When substitutional Sb on the Si site in orthorhombic Si2N2O (Cmc2_1) (charge -1) is calculated with r²SCAN (remark: such values missed their lab check), the initial-state chemical shift of the silicon 2p binding energy for one atom 3.5 Å from the centre of the defect, referenced to the perfect lattice is -0.69 eV, the initial-state chemical shift of the nitrogen 1s binding energy for one atom 3.5 Å from the centre of the defect, referenced to the perfect lattice is -0.69 eV and the initial-state chemical shift of the nitrogen 1s binding energy for one atom 3.9 Å from the centre of the defect, referenced to the perfect lattice is -0.93 eV.

When NH2NH adsorbed on Ru(0001) precovered with 0.6 cymene per nm² (1.59 nm² cell, cymene: p-cymene) is calculated with rev-vdW-DF2, the net QTAIM charge on the adsorbate is -0.29 e, the change in surface work function after adsorption is -0.46 eV and the highest harmonic wavenumber of the adsorbate is 3349 cm-1.

When an F atom (bonded to Zr of the surface) of reacted HF (split into F (on Zr) and H (on O)) on pristine (-111) facet of m-ZrO2 (coverage 0.75 per nm²) is calculated with r²SCAN+rVV10 (remark: other products may be lower), the F–Zr bond length to the surface is 2.05 angstrom and the Δz above the uppermost heavy atom of the adsorbate-free surface is 0.3 angstrom.

When a free-standing wire, 0.86 nm across and running along [100], of cubic Pt (Fm-3m) (15 atoms per repeat) is calculated with r²SCAN on rescaled PBEsol geometries, the Fermi-level DOS per atom is 1.26 states/(eV atom).

When the aqueous cleavage of the Si-Si bond of SiH(OSiH3)2-SiH3 (a cluster model of silicon's native oxide) by F⁻ (3 further explicit waters, etchant at 1 mol/L, associative path) is calculated with DLPNO-CCSD(T)/CBS//B3LYP-D4 plus ωB97M-V/SMD solvation (remark: this method missed its lab check), the ΔG_TS4 relative to the sum of the isolated reactants (H transfer, T = 25 °C) is 62.4 kJ/mol and the Gibbs free energy of the product complex relative to the separated reactants at 25 °C is -83.3 kJ/mol.

When In on Hf's site next to a vacancy of O in monoclinic HfO2 (P21/c) (charge -2, spin 1/2, on the O site with 3 Hf at a mean 2.08 Å, about C1 symmetry, nucleus: In with 3 O at 2.17 to 2.36 Å, part of the defect, 3.06 Å from the atom with the most spin) is calculated with HSE06 (remark: the sign means little, as η is near 1), the indium-115 quadrupole coupling constant eQV_zz/h is 231 MHz and the electric field gradient asymmetry parameter is 0.99.

We ran r²SCAN+rVV10 on a supported Nb_2 cluster on bare TiN(100) (lowest form found, unreacted with the surface) (remark: this method missed its lab check) and found that its binding energy per atom relative to isolated adatoms (positive = bound) is 1.27 eV, its adatom detachment energy (one atom, final state an isolated adatom) is 2.54 eV, its E_form per atom (vs. bulk metal) is 2.25 eV and its binding energy per atom relative to free atoms (positive = bound) is 4.51 eV.

We ran r²SCAN+rVV10 on the reaction MoOF4 → MoF4* + O* at a full inhibitor layer of acetylacetone (enol) (bound by Hacac → C5H7O2* + ½ H2; 2.7 per nm²) on bare W(110) (1.48 nm² cell) (remark: not checked against measurements) and found that its reaction energy with the products still adsorbed, referenced to the separated reactants is -1.66 eV.

When a C atom (in CO; bonded to O, and to 3 Ta of the surface) of the adsorbed product of the step Ru(dmbd)(CO)3 → Ru(dmbd)(CO)2* + CO* (dmbd = 2,3-dimethylbutadiene) on bare Ta(110) (coverage 0.81 per nm²) is calculated with PBEsol ΔSCF on r²SCAN+rVV10 geometries (remark: not checked against measurements; the product may have lower forms), the C 1s XPS chemical shift vs. C bonded to O and Ru in the free Ru(dmbd)(CO)3 molecule, corrected by adding the bare surface's work function is -3.66 eV.

When a surface Al atom (bonded to 7 Al, and to O of the adsorbate; 0.3 Å above the adsorbate-free surface's top heavy atom) beside intact adsorbed MoO2Cl2 on bare Al(111) (coverage 0.91 per nm²) is calculated with r²SCAN on r²SCAN+rVV10 geometries (remark: partly dissociated, with a bond stretched by over 18%; at best metastable, as a reacted form is lower), the ground-state Bader charge of Al is 1.03 e and the Bader charge of Al with the core hole (hole charge included) is -0.24 e.

We ran r²SCAN on diffusion of the Co vacancy along the coincidence interface of B20 CoSi(001) with bcc Ta(110) (matched at 6:15 surface cells, rotated by 1°, Ta strained by 2.7% and -3.2%) (remark: this method missed its lab check; an idealized interface; the host has moments that may be an artifact; not relaxed in its magnetic state; the interface was relaxed in a higher electronic state) and found that its migration energy barrier in the [100] direction is 3.00 eV and its migration energy barrier in the [010] direction is 3.00 eV.

We ran scalar-relativistic r²SCAN on an isolated pair of neutral Tc and La atoms (lowest electronic state found, spin-unrestricted) and found that its number of spin-up minus spin-down electrons with the atoms 1 Å apart is 0.00, its number of spin-up minus spin-down electrons with the atoms 1.1 Å apart is 0.00, its number of spin-up minus spin-down electrons with the atoms 1.2 Å apart is 0.00, its number of spin-up minus spin-down electrons with the atoms 1.3 Å apart is 0.00, its number of spin-up minus spin-down electrons with the atoms 1.4 Å apart is 0.00 and its number of spin-up minus spin-down electrons with the atoms 1.5 Å apart is 0.00.

When the gas-phase reaction Mo(CO)5(SMe2) → Mo(CO)5 + Me2S is calculated with a collision-limit estimate on PBE0-D3(BJ) (remark: not checked against measurements), the log10 k_∞ (s⁻¹), upper bound, 200 °C is 3.2, the log10 k_∞ (s⁻¹), upper bound, 300 °C is 5.9 and the log10 k_∞ (s⁻¹), upper bound, 400 °C is 7.8.

We ran r²SCAN on a Zn atom (bonded to 4 O; 3.07 Å from the defect) at an O vacancy (charge +2; the missing O was bonded to 1 In, 1 Ga and 1 Zn; nearest metals In at 1.8 Å, Zn at 2.1 Å, Ga at 2.5 Å, Zn at 2.8 Å and Zn at 3.1 Å) in InGaZnO4 in a low-density amorphous state at 5.24 g/cm³ (remark: not checked against measurements; a learned potential made the glass; includes a lasting rearrangement of the glass; without the cell's charged background, about 0.2 eV higher per unit of positive charge; with the core hole its sign may differ) and found that its initial-state Zn 1s core-level binding energy shift relative to the Zn average in the defect-free film is 0.17 eV and its ΔE_B(Zn 1s, initial state) with respect to the same site in the defect-free cell is 0.12 eV.

We ran HSE06 on r²SCAN+rVV10 geometries on boron-doped Al0.67Sc0.33N, hexagonal BN-like polymorph with planarity enforced, 8.33% cation-site doping (clamped to the wurtzite phase's (0001) plane at 0% biaxial strain, one quasi-random Al28Sc16B4N48 cell) (remark: this method missed its lab check) and found that its calculated bandgap (counting any defect levels) is 2.7 eV.

When the reaction HfI4 → HfI3* + I* on a-TiO2 slab with 4.1 surface OH per nm² (1.46 nm² cell, gas at 10 Pa) is calculated with transition-state theory on HSE06-D3(BJ)//r²SCAN+rVV10 (remark: r2SCAN+rVV10 missed its lab check on sticking probabilities; one patch of a glass that a learned potential made; other bonds change too; the product can fall back, so it assumes a further step that takes 1 s; with estimated vibrations), the base-10 logarithm of the per-site net rate in s⁻¹ at 150 °C, assuming no competing reactions is -8.4, the base-10 logarithm of the per-site net rate in s⁻¹ at 250 °C, assuming no competing reactions is -6.9, the base-10 logarithm of the per-site net rate in s⁻¹ at 350 °C, assuming no competing reactions is -5.9 and the base-10 logarithm of the per-site net rate in s⁻¹ at 450 °C, assuming no competing reactions is -5.2.

When INT2 for W–O cleavage by H2SO4 in the WO3 cluster model WO2(OH)-OWO2OH in aqueous solution (3 further explicit waters, etchant at 1 mol/L, its parts already together, a path on which the metal first binds the new group; at this point: with the bond whole and a new group other than water on the metal) is calculated with ωB97M-V/SMD//B3LYP-D4, the W(central)–O(leaving) Wiberg index is 0.69, the intrinsic atomic orbital partial charge on the central tungsten atom is 2.05 e and the charge of the departing O atom in the intrinsic atomic orbital basis is -0.79 e.

We ran PBE0-D3(BJ) on the gas-phase reaction RhCl(CO)2 + H2 → RhH(CO)2 + HCl and found that its size of the imaginary frequency along the reaction coordinate at the transition state is 448 cm-1, its breaking H-H bond length in the transition state is 1.916 angstrom, its R_TS(Rh-Cl) for bond breaking is 2.477 angstrom, its length of the incipient Cl-H bond at the first-order saddle point is 1.302 angstrom and its length of the incipient Rh-H bond at the first-order saddle point is 1.631 angstrom.

When the gas-phase dissociative electron attachment e⁻ + BCl3(SMe2) → BCl2(SMe2) + Cl⁻ is calculated with PBE0-D3(BJ)//ωB97X-D3(BJ) (remark: not checked against measurements), the thermochemical threshold E_th(0 K) is 1.10 eV.

When gaseous RuEt⁻ (triplet, anion of: ethylruthenium) is calculated with ωB97X-D3(BJ), the zero-point energy E_ZP is 1.705 eV, the lowest harmonic vibrational wavenumber is 194 cm-1 and the highest harmonic vibrational frequency is 3097 cm-1.

We ran RPA+rSE@PBEsol//r²SCAN+rVV10 on SiH4 on fluorinated alpha-Al2O3(0001) with 15.3 bridge-bonded F per nm² (coverage 0.73 per nm², intact) (remark: not checked against measurements) and found that its electronic adsorption energy ΔE_ads, exothermic negative is -0.14 eV.

We ran optB88-vdW//rev-vdW-DF2 on a (102) slab of tetragonal WSi2 (tungsten silicide) (I4/mmm) (outer planes as cut: Si/Si/W/Si at depths of 0.0/0.4/0.8/1.2 Å, axes: 3.2 × 3.2 × 7.9 Å) (remark: not checked against measurements) and found that its E_vac − E_F is 5.2 eV. When WSi2 (I4/mmm) is measured, the work function is 4.62 eV.

When the gas-phase dissociative ionization e⁻ + TaF4Cl → TaF4 + Cl⁺ + 2 e⁻ is calculated with ωB97M-V//ωB97X-D3(BJ) (remark: not checked against measurements), the thermochemical threshold E_th(0 K) is 17.23 eV.

When Cl at a vacancy trap on the Al sublattice of cubic Al-Sc compound Al3Sc (Pm-3m) (Cl next to 8 Al and 4 Sc) is calculated with r²SCAN, the Cl LVM energy (lowest of 3 modes, fixed host) is 7 meV, the Cl vibrational energy ħω (middle of three modes, frozen host lattice) is 7 meV and the highest of the three localised-mode energies of chlorine (frozen host) is 17 meV.